First-principles data

Formula & Space group & Theory & Hill-averaged shear modulus G_H [GPa] & Hill-averaged Young's modulus [GPa] & Hill-averaged Poisson ratio & Isotropic aggregate V_P [km s⁻¹] & Transverse acoustic velocity v_T in polycrystalline form [km s⁻¹] & Debye temperature (elastic) [K] \\
\hline
Pd2 Sc7 Te2 & No. 44 & PET-OMat-S (machine-learned potential) & 32.53 & 85.11 & 0.308 & 4.748 & 2.500 & 293.9 \\